[r2SCAN+rVV10] Ac4B4Br5 (C2/m): optical reflectivity R at 450 nm = 25 %, optical reflectivity R at 550 nm = 25 %, optical reflectivity R at 633 nm = 22 %, optical reflectivity R at 650 nm = 22 %
[DFT (r2SCAN)] rhombohedral VTiC₂ (#166): optical reflectivity R at 450 nm = 55 %, optical reflectivity R at 550 nm = 47 %, optical reflectivity R at 633 nm = 44 %, optical reflectivity R at 650 nm = 44 %
[DFT (r2SCAN)] orthorhombic AuNb₆Ti (#38): optical reflectivity R at 450 nm = 55 %, optical reflectivity R at 550 nm = 63 %, optical reflectivity R at 633 nm = 66 %, optical reflectivity R at 650 nm = 67 %
[DFT (r2SCAN)] monoclinic AuPt₃B (#12): optical reflectivity R at 450 nm = 45 %, optical reflectivity R at 550 nm = 59 %, optical reflectivity R at 633 nm = 64 %, optical reflectivity R at 650 nm = 65 %
[DFT (r2SCAN)] tetragonal Ga₂AuBaGe (#107): optical reflectivity R at 450 nm = 53 %, optical reflectivity R at 550 nm = 56 %, optical reflectivity R at 633 nm = 57 %, optical reflectivity R at 650 nm = 56 %
[DFT (r2SCAN)] orthorhombic ordered Ta₀.₂₅Nb₀.₇₅W (#47): optical reflectivity R at 450 nm = 52 %, optical reflectivity R at 550 nm = 51 %, optical reflectivity R at 633 nm = 57 %, optical reflectivity R at 650 nm = 60 %
[r2SCAN+rVV10] Ba2In2Sb2P (P-1): optical reflectivity R at 450 nm = 47 %, optical reflectivity R at 550 nm = 46 %, optical reflectivity R at 633 nm = 45 %, optical reflectivity R at 650 nm = 45 %
[DFT (r2SCAN)] monoclinic Ni₄Sc₇Y₃ (#12): optical reflectivity R at 450 nm = 48 %, optical reflectivity R at 550 nm = 51 %, optical reflectivity R at 633 nm = 52 %, optical reflectivity R at 650 nm = 53 %
[DFT (r2SCAN)] tetragonal Ga₄CuNi₅ (#123): optical reflectivity R at 450 nm = 42 %, optical reflectivity R at 550 nm = 48 %, optical reflectivity R at 633 nm = 55 %, optical reflectivity R at 650 nm = 57 %
[r2SCAN+U] monoclinic Co₄Tb₂Ba₂O₁₁ (#3): optical reflectivity R at 450 nm = 24 %, optical reflectivity R at 550 nm = 21 %, optical reflectivity R at 633 nm = 23 %, optical reflectivity R at 650 nm = 23 %
[DFT (r2SCAN)] rhombohedral Pd₄Mg₃As (#166): optical reflectivity R at 450 nm = 44 %, optical reflectivity R at 550 nm = 56 %, optical reflectivity R at 633 nm = 59 %, optical reflectivity R at 650 nm = 60 %
[DFT (r2SCAN)] cubic ordered Hf₀.₅Ti₀.₅Zn (#225): optical reflectivity R at 450 nm = 51 %, optical reflectivity R at 550 nm = 52 %, optical reflectivity R at 633 nm = 54 %, optical reflectivity R at 650 nm = 54 %